First-principles data

third transition state in the aqueous cleavage of the Si-Si bond of Si(SiH3)F2-SiH3 (a cluster model of silicon) by F⁻, 2 further explicit waters, etchant at 1 mol/L, associative path; at this point: 2 H transfers by B3LYP-D4/C-PCM → Si–Si(leaving group) distance 4.444 Å, magnitude of the imaginary frequency ν‡ 793 cm^-1
second transition state in the aqueous cleavage of the Si-Si bond of SiF3-SiH2PH2 (a cluster model of phosphorus-doped silicon) by water, 3 further explicit waters, in pure water, associative path; at this point: Si-Si breaks and H transfer by B3LYP-D4/C-PCM → Si–Si(leaving group) distance 3.299 Å, magnitude of the imaginary frequency ν‡ 162 cm^-1
first transition state in the aqueous oxidation of the Si-Si bond of SiH-Si at a corner of a ten-atom cage cut from silicon and capped with H, as on a (111) face (a cluster model of silicon) by H2O2 with F⁻, 3 further explicit waters, etchant at 1 mol/L, its parts already together, multistep oxidation; at this point: Si-O forms and 2 H transfers by B3LYP-D4/C-PCM → Si–Si(leaving group) distance 2.351 Å, magnitude of the imaginary frequency ν‡ 241 cm^-1
second transition state in the aqueous oxidation of the Si-Si bond of Si(OH)-Si at a corner of a ten-atom cage cut from silicon and capped with H, as on a (111) face (a cluster model of silicon) by peracetic acid with HF, 3 further explicit waters, etchant at 1 mol/L, its parts already together, multistep oxidation; at this point: Si-O forms, Si-Si breaks and O-O breaks by B3LYP-D4/C-PCM → Si–Si(leaving group) distance 2.434 Å, magnitude of the imaginary frequency ν‡ 413 cm^-1
second intermediate in the aqueous cleavage of the Si-Si bond of SiH(OH)2-SiH3 (a cluster model of silicon) by water (helped by NH3), 3 further explicit waters, etchant at 1 mol/L, associative path; at this point: adduct by B3LYP-D4/C-PCM → Si–Si(leaving group) distance 2.372 Å
second transition state in the aqueous cleavage of the Si-Si bond of SiH3-SiH3 (a cluster model of silicon) by OH⁻, 4 further explicit waters, etchant at 1 mol/L, associative path; at this point: Si-Si breaks by B3LYP-D4/C-PCM → Si–Si(leaving group) distance 3.040 Å, magnitude of the imaginary frequency ν‡ 64 cm^-1
the fourth transition state in the aqueous cleavage of the Si-Si bond of SiF3-Si(OH)3 (a cluster model of silicon) by F⁻, 3 further explicit waters, etchant at 1 mol/L, associative path; at this point: Si-O forms and H transfer by B3LYP-D4/C-PCM → Si–Si(leaving group) distance 5.158 Å, magnitude of the imaginary frequency ν‡ 92 cm^-1, silicon–oxygen separation along the forming bond 2.897 Å, ∠(incoming group···central atom–leaving group) 53 degrees
second transition state in the aqueous cleavage of the Si-Si bond of Si(SiH3)2F-SiH3 (a cluster model of silicon) by water (helped by H3PO4), 3 further explicit waters, etchant at 1 mol/L, associative path; at this point: Si-Si breaks by B3LYP-D4/C-PCM → Si–Si(leaving group) distance 3.575 Å, magnitude of the imaginary frequency ν‡ 76 cm^-1
first intermediate in the aqueous cleavage of the Si-Si bond of Si(OH)3-Si(OH)3 (a cluster model of silicon) by HF, 3 further explicit waters, etchant at 1 mol/L, associative path; at this point: adduct by B3LYP-D4/C-PCM → Si–Si(leaving group) distance 2.344 Å, Si-F bond length (entering group) 1.801 Å, angle between the newly formed bond and the leaving-group bond 84 degrees
first transition state in the aqueous cleavage of the Si-Si bond of SiH3-SiH3 (a cluster model of silicon) by OH⁻, 1 further explicit water, etchant at 1 mol/L, associative path; at this point: Si-O forms by B3LYP-D4/C-PCM → Si–Si(leaving group) distance 2.332 Å, magnitude of the imaginary frequency ν‡ 96 cm^-1, silicon–oxygen separation along the forming bond 2.596 Å, ∠(incoming group···central atom–leaving group) 74 degrees
the second transition state in the aqueous cleavage of the Si-Si bond of Si(OH)3-Si(OH)3 (a cluster model of silicon) by OH⁻, 3 further explicit waters, etchant at 1 mol/L, associative path; at this point: Si-Si breaks by B3LYP-D4/C-PCM → Si–Si(leaving group) distance 2.974 Å, magnitude of the imaginary frequency ν‡ 142 cm^-1
second transition state in the aqueous oxidation of the Si-Si bond of SiH(SiH3)2-SiH3 (a cluster model of silicon) by H2O2, 4 further explicit waters, etchant at 1 mol/L, multistep oxidation; at this point: Si-O forms, Si-Si breaks, O-O breaks and 2 H transfers by B3LYP-D4/C-PCM → Si–Si(leaving group) distance 2.471 Å, magnitude of the imaginary frequency ν‡ 526 cm^-1, silicon–oxygen separation along the forming bond 2.563 Å, ∠(incoming group···central atom–leaving group) 42 degrees
TS2 for aqueous cleavage of the Si-Si bond of Si(SiH3)F2-SiH3 (silicon cluster model) by HF2⁻, no further explicit waters, etchant at 1 mol/L, associative path; at this point: Si-Si breaks and H transfer by B3LYP-D4/C-PCM → Si–Si(leaving group) distance 2.903 Å, magnitude of the imaginary frequency ν‡ 121 cm^-1
first transition state in the aqueous oxidation of the Si-Si bond of SiF2-Si on an edge of a ten-atom cage cut from silicon and capped with H, as on a (100) face (a cluster model of silicon) by H2SO5, 3 further explicit waters, etchant at 1 mol/L, its parts already together, multistep oxidation; at this point: Si-O forms and H transfer by B3LYP-D4/C-PCM → Si–Si(leaving group) distance 2.356 Å, magnitude of the imaginary frequency ν‡ 389 cm^-1, silicon–oxygen separation along the forming bond 2.022 Å, ∠(incoming group···central atom–leaving group) 88 degrees
first intermediate in the aqueous cleavage of the Si-Si bond of SiF3-Si(OH)3 (a cluster model of silicon) by HF, 3 further explicit waters, etchant at 1 mol/L, associative path; at this point: adduct by B3LYP-D4/C-PCM → Si–Si(leaving group) distance 2.363 Å, Si-O bond length (entering group) 2.139 Å, angle between the newly formed bond and the leaving-group bond 85 degrees
the first transition state in the aqueous oxidation of the Si-Si bond of SiH2(SiH3)-SiH3 (a cluster model of silicon) by H2O2, 4 further explicit waters, etchant at 1 mol/L, multistep oxidation; at this point: Si-O forms and 2 H transfers by B3LYP-D4/C-PCM → Si–Si(leaving group) distance 2.359 Å, magnitude of the imaginary frequency ν‡ 665 cm^-1
the first transition state in the aqueous cleavage of the Si-Si bond of SiH3-SiH3 (a cluster model of silicon) by F⁻, 4 further explicit waters, etchant at 1 mol/L, associative path; at this point: Si-F forms by B3LYP-D4/C-PCM → Si–Si(leaving group) distance 2.341 Å, magnitude of the imaginary frequency ν‡ 93 cm^-1, silicon–fluorine separation along the forming bond 2.265 Å, ∠(incoming group···central atom–leaving group) 84 degrees
first transition state in the aqueous cleavage of the Si-Si bond of SiF2-Si on an edge of a ten-atom cage cut from silicon and capped with H, as on a (100) face (a cluster model of silicon) by water (helped by NH3), 3 further explicit waters, etchant at 1 mol/L, associative path; at this point: Si-O forms by B3LYP-D4/C-PCM → Si–Si(leaving group) distance 2.346 Å, magnitude of the imaginary frequency ν‡ 124 cm^-1, silicon–oxygen separation along the forming bond 2.335 Å, ∠(incoming group···central atom–leaving group) 86 degrees
second transition state in the aqueous cleavage of the Si-Si bond of SiH2(OH)-SiH3 (a cluster model of silicon) by water (helped by NH3), 3 further explicit waters, etchant at 1 mol/L, associative path; at this point: Si-Si breaks by B3LYP-D4/C-PCM → Si–Si(leaving group) distance 2.959 Å, magnitude of the imaginary frequency ν‡ 127 cm^-1
transition state of the gas-phase oxidative addition Ir(hfac)(CO)2 + Si2H6 → Ir(SiH3)2(hfac)(CO)2, singlet path; hfac: hexafluoroacetylacetonate by ωB97X-D3(BJ) → length of the breaking Si–Si bond 2.45 Å, MBO(Si–Si) for the bond being broken 0.85, shorter incipient Ir-Si bond distance 2.63 Å, transition-state Mayer bond order of the shorter forming Ir-Si bond 0.33, length of the longer forming Ir–Si bond 2.87 Å, Ir-Si Mayer bond order of the longer forming bond 0.17
first transition state in the aqueous oxidation of the Si-Si bond of SiF2-Si on an edge of a ten-atom cage cut from silicon and capped with H, as on a (100) face (a cluster model of silicon) by peracetic acid with HF, 3 further explicit waters, etchant at 1 mol/L, its parts already together, multistep oxidation; at this point: Si-O forms and H transfer by B3LYP-D4/C-PCM → Si–Si(leaving group) distance 2.360 Å, magnitude of the imaginary frequency ν‡ 169 cm^-1, silicon–oxygen separation along the forming bond 2.137 Å, ∠(incoming group···central atom–leaving group) 82 degrees
reaction intermediate of H2O2-driven oxidation of the Si-Si bond of SiH2(SiH3)-SiH3, a molecular cluster model of silicon, in water, 1 further explicit water, etchant at 1 mol/L, multistep oxidation; at this point: with the bond whole by B3LYP-D4/C-PCM → Si–Si(leaving group) distance 2.346 Å
the intermediate in the aqueous oxidation of the Si-Si bond of Si(OH)3-SiH2SiH3 (a cluster model of silicon) by peracetic acid, 3 further explicit waters, etchant at 1 mol/L, multistep oxidation; at this point: adduct by B3LYP-D4/C-PCM → Si–Si(leaving group) distance 2.372 Å
the first intermediate in the aqueous cleavage of the Si-Si bond of Si(SiH3)F2-SiH3 (a cluster model of silicon) by HF2⁻, 2 further explicit waters, etchant at 1 mol/L, associative path; at this point: adduct by B3LYP-D4/C-PCM → Si–Si(leaving group) distance 2.354 Å
first intermediate in the aqueous cleavage of the Si-Si bond of Si(OH)3-Si(GeH3)3 (a cluster model of SiGe) by HF2⁻, 3 further explicit waters, etchant at 1 mol/L, associative path; at this point: adduct by B3LYP-D4/C-PCM → Si–Si(leaving group) distance 2.357 Å, Si-F bond length (entering group) 1.769 Å, angle between the newly formed bond and the leaving-group bond 88 degrees
first transition state in the aqueous cleavage of the Si-Si bond of SiF3-SiH2CH3 (a cluster model of carbon-doped silicon) by HF, 3 further explicit waters, etchant at 1 mol/L, associative path; at this point: Si-F forms and H transfer by B3LYP-D4/C-PCM → Si–Si(leaving group) distance 2.333 Å, magnitude of the imaginary frequency ν‡ 139 cm^-1, silicon–fluorine separation along the forming bond 2.412 Å, ∠(incoming group···central atom–leaving group) 76 degrees
third transition state in the aqueous cleavage of the Si-Si bond of Si(OH)3-Si(SiH3)2GeH3 (a cluster model of SiGe) by water, 3 further explicit waters, in pure water, associative path; at this point: H transfer by B3LYP-D4/C-PCM → Si–Si(leaving group) distance 4.046 Å, magnitude of the imaginary frequency ν‡ 1578 cm^-1
the second transition state in the aqueous cleavage of the Si-Si bond of SiH(SiH3)2-SiH3 (a cluster model of silicon) by F⁻, 6 further explicit waters, etchant at 1 mol/L, direct path with no adduct; at this point: Si-O forms and 2 H transfers by B3LYP-D4/C-PCM → Si–Si(leaving group) distance 5.924 Å, magnitude of the imaginary frequency ν‡ 1275 cm^-1, silicon–oxygen separation along the forming bond 2.385 Å, ∠(incoming group···central atom–leaving group) 40 degrees
second intermediate in the aqueous cleavage of the Si-Si bond of SiH3-SiH3 (a cluster model of silicon) by HF2⁻, 4 further explicit waters, etchant at 1 mol/L, associative path; at this point: with the bond broken and a new group on the center by B3LYP-D4/C-PCM → Si–Si(leaving group) distance 3.511 Å, Si-F bond length (entering group) 1.660 Å, angle between the newly formed bond and the leaving-group bond 162 degrees
third transition state in the aqueous cleavage of the Si-Si bond of SiF3-SiH2SiH3 (a cluster model of silicon) by F⁻, 3 further explicit waters, etchant at 1 mol/L, associative path; at this point: Si-Si breaks by B3LYP-D4/C-PCM → Si–Si(leaving group) distance 3.460 Å, magnitude of the imaginary frequency ν‡ 60 cm^-1
intermediate in the aqueous cleavage of the Si-Si bond of Si(SiH3)(OH)2-SiH3 (a cluster model of silicon) by HF, 1 further explicit water, etchant at 1 mol/L, associative path; at this point: adduct by B3LYP-D4/C-PCM → Si–Si(leaving group) distance 2.352 Å, Si-F bond length (entering group) 1.780 Å, angle between the newly formed bond and the leaving-group bond 87 degrees